DFT results

Within HSE06@PBE, a (110) film of Na2Se (about 10 Å thick, with Li for the outermost Na) is found to have an electron affinity χ of 2.79 eV.
The (11-20) facet of MgBe2As2 in P-3m1, trigonal (film thickness 11.3 Å) was studied in HSE06@PBE, where its electron affinity χ equals 3.49 eV.
The (11-20) facet of ordered Ge0.5SiSn0.5C in P3m1, trigonal (film thickness 3.5 Å) was studied in r2SCAN, where its electron affinity χ equals 4.10 eV.
Within HSE06, the (11-20) facet of TlGaPAs in R3m, rhombohedral (film thickness 4.1 Å) is found to have an electron affinity χ of 3.67 eV.
The (10-10) facet of 2H-silicon carbide (film thickness: 8.0 Å, termination: H) was studied in PBE, where its electron affinity χ equals 1.99 eV.
Within PBEsol, the (110) facet of ordered Sc0.8Al0.2N in I4/m, tetragonal (film thickness 14.7 Å) is found to have an electron affinity χ of 3.04 eV.
Within PBE, the (100) facet of ordered Sn0.5Si0.5O2 in P-42_1m, tetragonal (film thickness 9.1 Å) is found to have an electron affinity χ of 5.48 eV.
Within PBEsol, the (11-20) facet of ordered Cd0.5Hg0.5BeS2 in P3m1, trigonal (film thickness 5.6 Å) is found to have an electron affinity χ of 3.96 eV.
An ultrathin sheet of HfSnS4 in P2/m, monoclinic (2L) was studied in PBE+D3(BJ), where its electron affinity χ equals 6.28 eV.
The (110) facet of zincblende aluminum nitride (film thickness 9.3 Å) was studied in PBE, where its electron affinity χ equals 3.08 eV. As measured, AlN (P63mc) has an electron affinity of 1.9 eV.
Within LDA, the (100) facet of ordered Mg0.8Zn0.2O in C2/m, monoclinic (film thickness 12.9 Å) is found to have an electron affinity χ of 4.53 eV.
Within r2SCAN, the (10-10) facet of hafnium orthosilicate in P6_3mc, hexagonal (film thickness 5.1 Å) is found to have an electron affinity χ of 2.70 eV.